Simulation summary

In the lab, bulk CdAs2 (I4122) shows a band gap of 1.0 eV (298 K). We ran HSE12s on the (100) surface plane of cadmium arsenide (CdAs<sub>2</sub>) [P2<sub>1</sub>/c] (slab thickness = 9.6 Å) and found that its computed electronic band gap is 1.14 eV.
We ran HSE06+D3(BJ) on Nb<sub>10</sub>SeO<sub>3</sub> [Amm2] and found that its computed electronic band gap is 0.00 eV.